Simulation summary

Within DFT (PBE), V$_{2}$SiN$_{2}$S$_{2}$ (P$\bar{6}$m2) is found to have a lattice constant a of 3.020 Å, a lattice constant c of 10.36 Å, a density of 4.505 g/cm³, a mean distance to the nearest neighbour of 2.082 Å, a shortest distance from N to its first shell of neighbours of 1.744 Å and a longest distance from N to its first shell of neighbours of 2.168 Å.

In experiments on unstrained In0.5Ga0.5P (alloy, F-43m), the band gap is 1.9 eV (298 K, direct, random alloy (disordered Ga/In)). Within HSE06@PBE, ordered In$_{0.5}$Ga$_{0.5}$P (P3m1) (under biaxial strain of +4.5% in the (0001) plane) is found to have a theoretical smallest direct gap of 0.804 eV.

Within DFT (PBE), NaLaAsI (P4/mmm) (remark: doubtful: the gap is so narrow that the bands may be inverted) is found to have a mean electron mass of 0.14 m_e.

In$_{2}$GaSb$_{3}$ (P3m1) was studied in PBE+D3 (remark: doubtful), where its density of states within about 0.2 eV of the Fermi level equals 0.035 states/eV per atom.

Hf$_{5}$SiN$_{8}$ (R$\bar{3}$m) (under 10 GPa pressure) was studied in DFT-LDA, where its theoretical smallest direct gap equals 1.002 eV.

PbSi5C4Ge2 (Pmm2) was studied in GFN1-xTB (tight binding), where its volume equals 15.3 Å³/atom.

Within HSE06 hybrid DFT, ilmenite-type MnGeO3 (R-3) is found to have a theoretical band gap of 3.44 eV.

A sheet of CaCdCl4 was studied in PBE+D3(BJ), where its electron affinity equals 4.12 eV.

HfWO5 (I4mm) was studied in DFT (PBEsol), where its volume equals 19.2 Å³/atom.

Within DFT (PBEsol), CoSn2 (I4/mcm) (-1.5% biaxial strain in the (001) plane) is found to have a density of states within about 0.2 eV of the Fermi level of 0.492 states/eV per atom, an energy relative to the unstrained cell of 6.591 meV/atom and a mean in-plane stress, positive in tension of -3.920 GPa.

LiMnAsO$_{4}$ (lithium manganese arsenate) (Pnma) was studied in DFT (PBE) (remark: not the ground state), where its lattice constant a equals 10.84 Å, its lattice constant b equals 6.218 Å, its lattice constant c equals 4.974 Å, its density equals 3.979 g/cm³, its mean distance to the nearest neighbour equals 1.844 Å and its shortest distance from As to its first shell of neighbours equals 1.700 Å.

Li$_{3}$BaGaTe$_{4}$ (P$\bar{4}$3m) was studied in PET-OMAD-S (machine-learned potential), where its energy of formation equals -0.68 eV/atom.

Within r2SCAN+D3(BJ), SiGe2N4 (I-42d) (-1% biaxial strain in the (001) plane) is found to have a theoretical band gap of 3.33 eV.

Within MACE-MPA-0 (machine-learned potential), BaFe2ZrO6 (P4/mmm) is found to have an elastic constant C11 of 270.4 GPa, an elastic constant C12 of 117.5 GPa, an elastic constant C13 of 91.54 GPa, an elastic constant C33 of 278.3 GPa and an elastic constant C44 of -15.55 GPa.

Within HSE06 hybrid DFT, ordered Sc$_{0.5}$In$_{0.5}$N (P4/mmm) ([110] axis strained uniaxially by +1.2%) is found to have a theoretical band gap of 1.37 eV.

RuNi4Si10 (R-3m) was studied in SevenNet-0 (machine-learned potential) (remark: without LO-TO splitting), where its top optical phonon equals 353 cm-1.

NaHgSc$_{2}$Te$_{4}$ (P4/mmm) was studied in AM05, where its lowest optical phonon at the zone centre (negative if imaginary) equals -36.81 cm⁻¹.

D03-ordered triiron aluminide (lattice fixed to that of Fe$_{3}$Ga) was studied in PET-OMat-S (machine-learned potential) (remark: without LO-TO splitting), where its top optical phonon equals 348 cm-1.

ordered Ge$_{0.25}$Si$_{0.75}$ (P3m1) was studied in HSE06 hybrid DFT, where its theoretical band gap equals 0.99 eV.

ordered NiGe$_{0.25}$Si$_{0.75}$ (Pm) was studied in SevenNet-0 (machine-learned potential), where its volume equals 12.6 Å³/atom.

Within DFT (PBE), Pb$_{2}$CGe (P$\bar{4}$m2) is found to have a density of states within about 0.2 eV of the Fermi level of 0.336 states/eV per atom.

Within AM05, YCd4PO4 (P4/mmm) is found to have a density of states at the Fermi level of 0.019 states/eV per atom.

c-silicon was studied in r2SCAN meta-GGA (remark: doubtful: it includes the strain energy of another functional's geometry), where its energy relative to the lonsdaleite structure equals -13.40 meV/atom.

LiMnO$_{2}$ (lithium manganese(III) oxide) (P$\bar{1}$) ((001) biaxial strain, ε$_{∥}$ = -4.5%, ε$_{⊥}$ = 0) was studied in MACE-MPA-0+D3(BJ) (machine-learned potential), where its energy relative to the unstrained cell equals 51.53 meV/atom and its mean in-plane stress, positive in tension equals -20.96 GPa.